Computed values

Calculations on SrAg2GaAl in Imm2 (on the lattice of SrAg2GaSn) with DFT-PBEsol yield a DOS near EF (about ±0.2 eV) of 0.539 states/eV per atom, an isotropically averaged Drude plasma energy of 5.244 eV and a bulk resistivity × MFP, directional mean of 13.43 10⁻¹⁶ Ω m². Calculations on BaVNiP2 in I-4m2 (+0.8% biaxial strain in the (110) plane) with DFT-r2SCAN yield a DOS near EF (about ±0.2 eV) of 0.344 states/eV per atom, a spin polarization around the Fermi energy of 53.61 %, a largest atomic spin magnetic moment of 1.281 Bohr magnetons, a strain energy of 1.223 meV per atom and a mean in-plane stress (negative in compression) of 1.226 GPa. Calculations on CuBaGe3 in I4mm, no. 107 with HSE12s yield a DOS near EF (about ±0.2 eV) of 0.179 states/eV per atom. Calculations on YBaTe2 in R-3m, no. 166 with HISS+SOC yield a DOS near EF (about ±0.2 eV) of 0.407 states/eV per atom and a mean magnitude of the group velocity on the Fermi surface of 6.268 10⁵ m/s. Calculations on Ga2Cu2YLa in P-3m1, no. 164 (on the lattice of LaYCu2Si2) with DFT-HSE06 yield a DOS near EF (about ±0.2 eV) of 0.712 states/eV per atom. Calculations on LaNi3Si in P4mm (on the lattice of LaPd3Si) with DFT-r2SCAN yield a DOS near EF (about ±0.2 eV) of 0.867 states/eV per atom, an isotropically averaged Drude plasma energy of 3.322 eV, an in-plane Drude plasma frequency of 3.117 eV, an unscreened plasma frequency along c of 3.699 eV, a bulk resistivity × MFP, directional mean of 15.04 10⁻¹⁶ Ω m² and a ρλ figure of merit for basal-plane transport of 15.56 10⁻¹⁶ Ω m². Calculations on MgHf in P4/nmm, no. 129 (on the lattice of HfCd) with DFT-PBEsol yield a DOS near EF (about ±0.2 eV) of 0.653 states/eV per atom, an isotropically averaged Drude plasma energy of 4.249 eV, an in-plane Drude plasma frequency of 4.635 eV, an unscreened plasma frequency along c of 3.346 eV, a bulk resistivity × MFP, directional mean of 15.08 10⁻¹⁶ Ω m² and a ρλ figure of merit for basal-plane transport of 12.64 10⁻¹⁶ Ω m². With DFT-r2SCAN, we obtain for MgRhSi in P-62m a DOS near EF (about ±0.2 eV) of 0.325 states/eV per atom.